r²SCAN shifted to the HSE06 gap+SOC run on CsTlI2 (P4/mmm) finished: static refractive index n(0) = 2.17, optical dielectric constant = 4.72, real refractive index (589 nm) = 2.30, long-wavelength Δn = 0.015, refractive-index anisotropy at 589 nm = 0.021, V-number = 12
r²SCAN+U shifted to the HSE06 gap run on NiO₄PdSr (Imma) finished: static refractive index n(0) = 2.35, optical dielectric constant = 5.52, real refractive index (589 nm) = 2.54, long-wavelength Δn = 0.217, refractive-index anisotropy at 589 nm = 0.288, absorption threshold for vertical transitions at α = 1 μm⁻¹ = 2.40 eV
r²SCAN shifted to the HSE06 gap run on SrHfN2 (P4/nmm) finished: static refractive index n(0) = 2.39, optical dielectric constant = 5.73, real refractive index (589 nm) = 2.54, long-wavelength Δn = 0.112, refractive-index anisotropy at 589 nm = 0.089, absorption threshold for vertical transitions at α = 1 μm⁻¹ = 2.60 eV
r²SCAN shifted to the HSE06 gap run on GePtS (Pca2₁) finished: static refractive index n(0) = 3.84, optical dielectric constant = 14.8, real refractive index (589 nm) = 5.03, long-wavelength Δn = 0.027, refractive-index anisotropy at 589 nm = 0.169, absorption threshold for vertical transitions at α = 1 μm⁻¹ = 1.96 eV
r²SCAN+U shifted to the HSE06 gap run on Ca3Cr3(PO4)4 (P-1) finished: static refractive index n(0) = 1.66, optical dielectric constant = 2.76, real refractive index (589 nm) = 1.68, long-wavelength Δn = 0.017, refractive-index anisotropy at 589 nm = 0.017, V-number = 61
r²SCAN shifted to the HSE06 gap run on AgGeS₃Sc (Pnma) finished: static refractive index n(0) = 2.92, optical dielectric constant = 8.55, real refractive index (589 nm) = 3.50, long-wavelength Δn = 0.188, refractive-index anisotropy at 589 nm = 0.623, absorption threshold for vertical transitions at α = 1 μm⁻¹ = 2.08 eV
r²SCAN+rVV10 shifted to the HSE06 gap run on GeRbSe₄Sm (P2₁2₁2₁) finished: static refractive index n(0) = 2.38, optical dielectric constant = 5.66, real refractive index (589 nm) = 2.55, long-wavelength Δn = 0.122, refractive-index anisotropy at 589 nm = 0.174, absorption threshold for vertical transitions at α = 1 μm⁻¹ = 2.72 eV
r²SCAN+U shifted to the HSE06 gap run on AtNiO₆Ra (C2) finished: static refractive index n(0) = 2.12, optical dielectric constant = 4.51, real refractive index (589 nm) = 2.41, long-wavelength Δn = 0.220, refractive-index anisotropy at 589 nm = 0.477, absorption threshold for vertical transitions at α = 1 μm⁻¹ = 2.12 eV
r²SCAN shifted to the HSE06 gap run on Cu₂O₈SmSr₂Ta (P4/mmm) finished: static refractive index n(0) = 2.22, optical dielectric constant = 4.92, real refractive index (589 nm) = 2.36, long-wavelength Δn = 0.274, refractive-index anisotropy at 589 nm = 0.386, V-number = 8.8
r²SCAN+rVV10 shifted to the HSE06 gap run on Cl₆DyKNa₂ (R3) finished: static refractive index n(0) = 1.62, optical dielectric constant = 2.64, real refractive index (589 nm) = 1.65, long-wavelength Δn = 0.001, refractive-index anisotropy at 589 nm = 0.001, V-number = 45
r²SCAN shifted to the HSE06 gap+SOC run on KRbS₄U (Cmcm) finished: static refractive index n(0) = 2.62, optical dielectric constant = 6.87, real refractive index (589 nm) = 2.66, long-wavelength Δn = 0.306, refractive-index anisotropy at 589 nm = 0.260, absorption threshold for vertical transitions at α = 1 μm⁻¹ = 1.18 eV
r²SCAN shifted to the HSE06 gap run on CsNa3PbO4 (P-1) finished: static refractive index n(0) = 1.82, optical dielectric constant = 3.30, real refractive index (589 nm) = 1.90, long-wavelength Δn = 0.026, refractive-index anisotropy at 589 nm = 0.027, V-number = 11
r²SCAN+rVV10 shifted to the HSE06 gap run on Rb2AsBr5 (I4mm) finished: static refractive index n(0) = 1.97, optical dielectric constant = 3.88, real refractive index (589 nm) = 2.07, long-wavelength Δn = 0.230, refractive-index anisotropy at 589 nm = 0.299, V-number = 12
r²SCAN shifted to the HSE06 gap run on Ca3EuCl4F4 (P4mm) finished: static refractive index n(0) = 1.70, optical dielectric constant = 2.88, real refractive index (589 nm) = 1.72, long-wavelength Δn = 0.035, refractive-index anisotropy at 589 nm = 0.042, V-number = 40
r²SCAN+U shifted to the HSE06 gap run on Co₂MgO₆Sb (R3) finished: static refractive index n(0) = 2.07, optical dielectric constant = 4.28, real refractive index (589 nm) = 2.14, long-wavelength Δn = 0.057, refractive-index anisotropy at 589 nm = 0.064, V-number = 21
r²SCAN shifted to the HSE06 gap run on F₆MgSi (R3̄) finished: static refractive index n(0) = 1.36, optical dielectric constant = 1.85, real refractive index (589 nm) = 1.36, long-wavelength Δn = 0.001, refractive-index anisotropy at 589 nm = 0.001, V-number = 160